corundum-type Ga$_{2}$O$_{3}$, $\mathrm{Mg_{i}}$, charge +2, no free-carrier scattering, 1e20 defects/cm³, averaged over directions by r2SCAN + T-matrix and Boltzmann transport (remark: this method missed its lab check on dopants that give free carriers; the defect's scattering is probably a little low) → lattice contribution to thermal conductivity at room temperature including boundary scattering with L$_{b}$ = 20 nm 5.09 W m⁻¹ K⁻¹, lattice contribution to thermal conductivity at room temperature including boundary scattering with L$_{b}$ = 100 nm 7.54 W m⁻¹ K⁻¹, lattice contribution to thermal conductivity at room temperature including boundary scattering with L$_{b}$ = 1000 nm 11.1 W m⁻¹ K⁻¹
surface reaction SiHCH$_{3}$(a) → CH$_{3}$(a) + SiH(a) on NiSi(010) terminated by both Ni and Si atoms (cell with b < a < c) by harmonic transition-state theory on optB88-vdW//rev-vdW-DF2 (remark: the same calculation in rev-vdW-DF2 missed its lab check on barriers) → log10 of the forward rate constant in s⁻¹ at 200 °C 3.2, log10 of the forward rate constant in s⁻¹ at 300 °C 4.8, log10 of the forward rate constant in s⁻¹ at 400 °C 5.9, log10 k$_{b}$ (s⁻¹ per site, unit coverages) at 300 °C 4.3
a single H adatom on bare RuAl(110) by rev-vdW-DF2 → d$_{min}$(adatom–Ru) at the lowest-energy adsorption site 1.81 Å, vertical distance above the outermost atom of the clean surface, at the minimum-energy site 0.97 Å, Bader charge in the ground-state adsorption site -0.36 e, adatom spin moment magnitude (Hirshfeld) at the preferred adsorption site 0.00 μ_B
bare (-111) surface of monoclinic ZrO$_{2}$, surface Zr atom (bonded to 6 O, and to N of the adsorbate; 1.4 Å below the adsorbate-free surface's top heavy atom) beside intact adsorbed NF3, coverage 0.75 per nm² by HSE06 ΔSCF on r2SCAN+rVV10 geometries (remark: its lab check passed, but had no case like this; at best metastable, as a reacted form is lower; less sure for a transition metal in a compound) → ΔE$_{B}$(Zr 3d5/2) relative to the substrate line 0.06 eV
amorphous ternary oxide containing gallium and zinc in a mole ratio of 5 to 1, Ga atom (bonded to 4 O at 1.79 to 1.91 Å), defect-free, quenched sample 3 by HSE06 on r2SCAN geometries (remark: such values missed their lab check; a learned potential made the glass) → ⁷¹Ga quadrupolar coupling constant C_Q -24.7 MHz
vacant oxygen site near the boundary between (11-20)-oriented ZnO and its amorphous Al$_{2}$O$_{3}$ overlayer, 5.5 Å into the ZnO from interface 1, at a site bonded to 4 Zn by HISS (remark: one site in one model; a metastable level in HSE06; the same calculation in HSE06 missed its lab check) → ε(+2/+1) − E$_{VBM}$, ZnO 2.47 eV, ε(+1/0) − E$_{VBM}$, ZnO 1.99 eV
CHf (space group Fm-3m, No. 225), silicon diffusion by exchange with a vacancy, on C's site, paired with a vacancy of C, rich limits set by the pure elements or spontaneous vacancies, ignoring other compounds by optB86b-vdW on r2SCAN geometries (remark: the same calculation in r2SCAN missed its lab check; diffusion in real samples may be far faster) → activation energy of diffusion with equilibrium vacancies, Hf-rich 2.97 eV, activation energy of diffusion with equilibrium vacancies, C-rich 4.39 eV
O$_{3}$W (space group P2$_{1}$/c, No. 14), $\mathrm{Mn_{i}}$ by r2SCAN (remark: a lower state may be missing) → local magnetic moment on the Mn atom in charge state +2, within its PAW sphere 4.54 μ_B
NH$_{3}$(ads) → NH$_{2}$(ads) + H(ads) over N-precovered (6.2 per nm²) Ru/Si-terminated RuSi(110) of the CsCl type, 0.97 nm² cell by RPBE//rev-vdW-DF2 (remark: not checked against measurements; the surface itself rearranges; an adsorbed state may be short-lived) → reaction energy for separately adsorbed reactants and products 0.73 eV
NH3 adsorbed on Ru(10-15) precovered with 1.2 chd per nm², 1.69 nm² cell, chd: 1,3-cyclohexadiene by rev-vdW-DF2 → shortest N–Ru bond length between adsorbate and surface 2.20 Å, N–H bond length in the adsorbate 1.02 Å
vapor-phase conversion of TaCl$_{5}$ and GeH$_{3}$ into TaCl$_{4}$ and GeH$_{3}$Cl by an abstraction mechanism by r2SCAN-D4//ωB97X-D3(BJ) (remark: the same calculation in ωB97M-V missed its lab check on transition metals' reaction enthalpies; strong spin-orbit coupling is left out) → Δ$_{r}$H(298 K) -36.8 kJ mol⁻¹
Ti2AlN (space group P63/mmc), Pd on N's site by optB86b-vdW on r2SCAN geometries (remark: not checked against measurements) → Pd impurity formation energy, referenced to bulk Pd and N$_{2}$ 7.93 eV
InGaZnO$_{4}$ in a low-density amorphous state at 4.75 g/cm³, O atom (bonded to 1 In and 2 Ga; 3.42 Å from the defect) at an O vacancy (charge +2; the missing O was bonded to 1 In, 1 Ga and 2 Zn; nearest metals Zn at 1.9 Å, Ga at 2.2 Å, In at 2.6 Å, Zn at 2.7 Å and Zn at 3.0 Å) by r2SCAN (remark: not checked against measurements; a learned potential made the glass; includes a lasting rearrangement of the glass; without the cell's charged background, about 0.2 eV higher per unit of positive charge; with the core hole its sign may differ) → initial-state O 1s binding energy relative to the average for oxygen in the defect-free film 0.16 eV, O 1s BE shift (initial state only, same atom, defective minus pristine) -0.21 eV
a-InGaZnO (In:Ga:Zn = 1:3:6), O atom (bonded to 2 In and 2 Zn; 3.38 Å from the defect) at an O vacancy (charge +2; the missing O was bonded to 1 Ga and 3 Zn; nearest metals Zn at 2.0 Å, Zn at 2.0 Å, Ga at 2.2 Å, Zn at 2.8 Å and Ga at 3.0 Å) by r2SCAN (remark: not checked against measurements; a learned potential made the glass; includes a lasting rearrangement of the glass; without the cell's charged background, about 0.2 eV higher per unit of positive charge; with the core hole its sign may differ) → initial-state O 1s binding energy relative to the average for oxygen in the defect-free film 0.29 eV, O 1s BE shift (initial state only, same atom, defective minus pristine) 0.08 eV
one Cr adatom on freestanding monolayer h-BN with a single V_B, in-plane lattice expanded by 2% biaxially by HSE06+rVV10 on r2SCAN+rVV10 geometries (remark: the same calculation in r2SCAN+rVV10 missed its lab check) → relative energy of the deepest site (zero: adatom on pristine sheet) -8.89 eV, energy at the top of the pass-through path measured from the adatom state on the pristine monolayer -7.76 eV
V_O–2H complex near the interface of a-ZrO$_{2}$ on a-SiO$_{2}$, 0.3 Å into the amorphous ZrO2 from interface 1 by HSE06 (remark: one site in one model; a lower structure may be missing; the passivant doesn't stay bonded at the defect; a nearby site is lower; a lower state of another sort isn't counted; an unsure charge correction; not checked against measurements) → E$_{reaction}$ (passivation, H$_{2}$ reservoir) at E$_{F}$ = E$_{midgap}$ of amorphous ZrO$_{2}$, negative for exothermic -0.63 eV
gas-phase protolysis Si(CH3)3(N(CH3)2) + CH3CH2OH → Si(CH3)2(N(CH3)2)(OCH2CH3) + CH4 by ωB97X-D3(BJ) → R_Si–C (reacting bond in reactant 1) 1.87 Å, Si-C Mayer BO (reacting bond, reactant 1) 1.13, Hirshfeld atomic charge on silicon in reactant 1 0.41 e, H–O bond length (reacting bond, second reactant) 0.96 Å, second-reactant Mayer bond order for the H–O bond that undergoes reaction 0.98
HfO$_{4}$Zr (space group Pc, No. 7), $\mathrm{Cr_{Hf}}$, net spin 1 μB at charge +1 and 2 μB at charge 0 by HISS + one-dimensional multiphonon theory with HSE06 coupling (remark: the host also self-traps holes; such values missed their lab check badly, and real capture can be far faster) → direct nonradiative multiphonon hole capture cross section at room temperature, initial charge state 0 9.7e-16 cm²
antipolar Pbca phase of ZrO$_{2}$ with Ho substituted on 6.25% of the cation sites and 1.56% of the O sites vacant for charge compensation, stress-free, one quasi-random Zr30Ho2O63 cell by r2SCAN (remark: not checked against measurements) → energy referenced to the polar Pca21 structure -5.4 meV per formula unit
β-Si$_{3}$N$_{4}$(0001) with 6.0 NH$_{2}$/nm² and 6.0 NH/nm², band of the C-C stretch of CH3 bonded to C (the 3rd highest in wavenumber of 3 such; 2 modes per cell) at the reacting site after the step N-H* + Mo(NtBu)2(NMe2)2 → N-Mo(NtBu)2(NMe2)* + HNMe2, 1.5 nm² cell by PBEsol (remark: not checked against measurements; the product may have lower forms) → IR intensity per cell from the dynamic dipole normal to the surface 1.4 km/mol
cubic Y2O3 (space group Ia-3), Ge on Y's site, on the Y site with 6 O neighbours at a mean 2.28 Å, net spin 1 μB at charge 0 and 0 μB at charge -1 by r2SCAN (remark: one charge is never the lowest (negative U); one vibration describes it poorly; such barriers missed their lab check, and real ones can be far lower) → classical barrier for electron capture at charge state 0 (configuration-coordinate diagram) 0.29 eV, Marcus barrier for electron capture in charge state 0 0.15 eV
a-InGaZnO (In:Ga:Zn = 3:2:1), O atom (bonded to 3 In and 1 Zn; 2.53 Å from the defect) at an O vacancy holding two H (charge +2; as one H on metal and a hydroxyl; the missing O was bonded to 2 In and 1 Ga; nearest metals In at 2.0 Å, In at 2.1 Å, Ga at 2.8 Å, Ga at 3.0 Å and Ga at 3.4 Å) by HSE06 on r2SCAN geometries (remark: such values missed their lab check; a learned potential made the glass) → oxygen-17 quadrupolar coupling C_Q 2.94 MHz
low-cristobalite SiO$_{2}$(101) (single-silanol coverage: 4.9 nm⁻²), band of the O-H stretch of OH bonded to Si (one mode per cell) at the reacting site before the step O-SiMe3* + MgCp2 → O-Mg(C5H5)* + Si(C5H5)Me3 (earlier: SiMe3(NMe2) binds at O-H and loses NMe2 as HNMe2), 1.6 nm² cell by rev-vdW-DF2 → mean internuclear distance r of the bonds taking part in the stretch 0.974 Å
the reaction Si2H6* → 2 SiH3* on Si-terminated tetragonal MoSi2(112) precovered with 4.0 N(CH3)2 per nm², 1.24 nm² cell by harmonic transition-state theory on r2SCAN+rVV10//rev-vdW-DF2 (remark: the same calculation in rev-vdW-DF2 missed its lab check on clean surfaces' barriers; an adsorbed state may be short-lived; the barrier may be too high, as the path starts above the reactants' lowest state) → log10 k$_{b}$ (s⁻¹ per site, unit coverages) at 300 °C -3.0
short-circuited ZrN(111)/Hf$_{0.5}$Zr$_{0.5}$O$_{2}$(001)/ZrN(111) capacitor with a polar Pca2_1 film and N-terminated electrodes, 8 cation planes thick, ordered alloy, rock-salt ZrN strained to fit the film, abrupt single-domain model, polarization counted from cubic fluorite by RPBE on r2SCAN+rVV10 geometries (remark: the same calculation in HSE06 missed its lab check; the electrode is strained by up to 6.7%; an electrode reconstructed) → electron Schottky barrier height with polarization pointing away from the interface 0.60 eV, electron SBH at the interface on the head side of the polarization vector 1.10 eV, E$_{F}$ − E$_{V}$ at the interface that the polarisation points away from 3.58 eV, Φ$_{p}$ (P pointing toward the interface) 3.08 eV
monoclinic HfO$_{2}$ (space group P2$_{1}$/c, No. 14), $\mathrm{Y_{Hf}}$–$\mathrm{C_{O}}$ center, in its lowest form at each charge by r2SCAN (remark: not checked against measurements) → V$_{rel}$ (q = 0) 10.2 Å³
otherwise H-covered Si(001)-2×1, with its top layer of Ge, reaction B(C2H5)2* → BH(C2H5)* + C2H4(g) (β-hydride elimination; the group's β H atom goes to the B atom that bore the alkyl) at the two atoms of one dimer (Ge-B(C2H5)2 and Ge-H), 2.36 nm² cell by rev-vdW-DF2//r2SCAN+rVV10 (remark: not checked against measurements) → reaction energy to the separated products 1.60 eV
zinc-blende ZnS(110) with 1 H$_{2}$S per top Zn (⅓ dissociated into SH and H), surface S atom (bonded to H, and to 2 O of the adsorbate; 0.9 Å above the adsorbate-free surface's top heavy atom) beside reacted O3 (split into HO2 (with H from the slab, on S) and HOS (with SH from the slab, on Zn)), coverage 0.82 per nm² by HSE06 ΔSCF on r2SCAN+rVV10 geometries (remark: its lab check passed, but had no case like this; the surface is metastable, as it has a lower form; other products may be lower; less sure, as electrons probably drifted into a level that the hole pulls down) → binding energy E$_{b}$ of the sulfur 2p3/2 level with respect to the vacuum level of the surface without adsorbates (calibrated to one measured line) 172.57 eV, ΔE$_{B}$(S 2p3/2) relative to the substrate line 6.21 eV
ZnTe (space group F-43m), N on Te's site, charge -1, no free-carrier scattering, 1e20 defects/cm³, 300 K, relaxation-time approximation by PBEsol (partly with r2SCAN force constants) + T-matrix and Boltzmann transport (remark: the same calculation in r2SCAN missed its lab check on dopants that give free carriers; the defect's scattering is probably a little low) → vibrational frequency below which modes carry 50% of the phonon heat flux 0.88 THz, phonon mean free path at 50% cumulative thermal conductivity 470 nm
clean Si(111)-2×2 adatom surface, reaction SiH2I2(g) → SiH2I* + I* (dissociative adsorption; SiH2I goes to the Si rest atom and I to the Si adatom) at an adatom and the nearest rest atom (bare Si and bare Si), 1.54 nm² cell by transition-state theory on HSE06-D3(BJ)//r2SCAN+rVV10 (remark: r2SCAN+rVV10 missed its lab check on barriers) → log10 of the rate in s⁻¹ per unoccupied site for gas-phase reactant at 1 Torr crossing the barrier at 400 °C 4.2, log10 of the rate in s⁻¹ per unoccupied site for gas-phase reactant at 1 Torr crossing the barrier at 600 °C 3.4, log10 of the rate in s⁻¹ per unoccupied site for gas-phase reactant at 1 Torr crossing the barrier at 800 °C 2.9, log10 of the rate in s⁻¹ per unoccupied site for gas-phase reactant at 1 Torr crossing the barrier at 1000 °C 2.6, log10(k/s⁻¹) from the adsorbed state at 400 °C 9.8, log10(k/s⁻¹) from the adsorbed state at 600 °C 10.4
interstitial Ti in amorphous LaAlO$_{3}$, mean over cells' lowest sites by r2SCAN (remark: not checked against measurements; a learned potential made the glass; charge or spin leaves the guest in some cells) → E(2+/+) - E$_{VBM}$ 3.50 eV
isolated ZnO(10-10) slab of 6 cation planes built from the P6_3mc wurtzite phase, 2×1 cell, bare, doped with 1 Mg for Zn per 34 Å² cell, dopants in the second cation layer by one-shot HSE06 on r2SCAN+rVV10 orbitals and geometries (remark: the same calculation in r2SCAN+rVV10 missed its lab check) → Mg segregation energy relative to the central layer of the film, negative for favorable segregation 0.006 eV per Mg